Within MACE-MPA-0+D3(BJ) (machine-learned potential), ordered Si0.25Ge0.75O2 (space group P3, No. 143) (remark: doubtful: the cell and its end members may not have kept one structure) is found to have a formation energy referenced to the P6322 phases of SiO2 and GeO2 of 3.984 meV/atom.
ordered Si0.5Ge0.5O2 (space group P63, No. 173) was studied in r²SCANh (remark: doubtful: it includes the strain energy of another functional's geometry), where its formation energy referenced to the P6322 phases of SiO2 and GeO2 equals 9.908 meV/atom.